Simulation summary

Ga_Al centre near the interface of Al2O3-capped GaN(0001), 0.9 Å into the amorphous Al2O3 from interface 2, the N face, (000-1), of GaN against Al2O3, at a site bonded to 1 N + 3 O, Fermi level at the VBM of GaN, against α-Ga and fcc Al by HSE (remark: one site in one model; a hybrid's energy for a metal is a doubtful reference; not checked against measurements) → formation energy, charge state 0 2.53 eV
Cp adsorbed on Si-terminated HfSi(210) (axes b < c < a) by r²SCAN+rVV10//rev-vdW-DF2 (remark: the same calculation in rev-vdW-DF2 missed its lab check) → formation energy w.r.t. CH4(g) + H2(g) 5.13 eV
IrF adsorbed on Si-terminated IrSi(011) (axes b < a < c) precovered with 5.1 F per nm², 1.57 nm² cell by RPBE//rev-vdW-DF2 (remark: the same calculation in rev-vdW-DF2 missed its lab check on clean surfaces; the surface itself rearranges) → formation energy E_f with respect to solid iridium and gaseous HF and H2 1.06 eV, change in E_ads with respect to the pristine surface (positive = less strongly bound) 0.41 eV
an O vacancy near the interface of Si2N2O on Si(001), 2.3 Å into the amorphous Si2N2O from interface 1, at a site bonded to 2 Si, Fermi level at the VBM of Si, against O2 molecules by r²SCAN (remark: one site in one model; not checked against measurements) → formation energy, charge state 0 5.41 eV
N_O near the a-SiO2/a-InGaZnO4 interface, 0.8 Å into the amorphous InGaZnO4 from interface 1, at a site bonded to 1 Ga + 1 In + 1 Si, Fermi level at the VBM of amorphous InGaZnO4, against N2 molecules and O2 molecules by r²SCAN (remark: one site in one model; includes a wider rearrangement of the stack; not checked against measurements) → formation energy, charge state +1 3.83 eV
N_O near the a-Al2O3/a-InGaZn4O7 interface, 2.2 Å into the amorphous InGaZn4O7 from interface 1, at a site bonded to 4 Zn, Fermi level at the VBM of amorphous InGaZn4O7, against N2 molecules and O2 molecules by HISS (remark: one site in one model; includes a wider rearrangement of the stack; not checked against measurements) → formation energy, charge state +5 -4.22 eV, formation energy, charge state +4 -2.76 eV
near-interface V_Al, SiO2 on the polar faces of Al0.25Ga0.75N, 1.4 Å into the Al0.25Ga0.75N from interface 2, the N face, (000-1), of Al0.25Ga0.75N against SiO2, at a site bonded to 4 N, Fermi level at the VBM of Al0.25Ga0.75N, against fcc Al by r²SCAN (remark: one site in one model; includes a wider rearrangement of the stack; not converged with the cell's size; not checked against measurements) → formation energy, charge state +2 7.04 eV
H adsorbed on the Co/Si-terminated (100) surface of CoSi with 5.1 preadsorbed P atoms per nm², in-plane cell area 1.56 nm² by RPBE//rev-vdW-DF2 (remark: the same calculation in rev-vdW-DF2 missed its lab check on clean surfaces) → E_form (ref. H2(g)) -0.07 eV
near-interfacial As vacancy in the Al2O3/GaAs(001) heterostructure (Ga-terminated substrate), 7.6 Å into the GaAs from interface 1, the upper cation-terminated (001) face of GaAs against Al2O3, at a site bonded to 4 Ga, Fermi level at the VBM of GaAs, against grey As by HSE (remark: one site in one model; not checked against measurements) → formation energy, charge state +3 3.24 eV, formation energy, charge state +2 3.27 eV, formation energy, charge state +1 2.94 eV, formation energy, charge state 0 3.68 eV, formation energy, charge state -1 4.28 eV
SiH3SiH2 adsorbed on Ru/Si-terminated CsCl-type RuSi(110) precovered with 14.4 F per nm², 0.97 nm² cell by optB88-vdW//rev-vdW-DF2 (remark: the same calculation in rev-vdW-DF2 missed its lab check on clean surfaces; the surface itself rearranges; the layer rearranges into a lower form than its reference; an adsorbed state may be short-lived; the search may have missed a lower arrangement of the layer; may include a further rebuilding of the surface; the layer is metastable) → formation energy w.r.t. SiH4(g) + H2(g) 0.40 eV
NH2NH adsorbed on Ru(0001) with a precoverage of 2.0 CH2CHCHCH2 nm⁻², in-plane cell area 1.02 nm² by r²SCAN+rVV10//rev-vdW-DF2 (remark: the same calculation in rev-vdW-DF2 missed its lab check on clean surfaces) → formation energy w.r.t. NH3(g) + H2(g) 0.52 eV, change in E_ads with respect to the pristine surface (positive = less strongly bound) 0.47 eV
Zr(C2H5)CpCl2 adsorbed on Al-terminated D023-ZrAl3(110) by r²SCAN+rVV10//rev-vdW-DF2 (remark: the same calculation in rev-vdW-DF2 missed its lab check; a bond is so stretched that an adsorbate may be little more than its pieces) → formation energy relative to Zr(s), CH4(g), HCl(g) and H2(g) 1.99 eV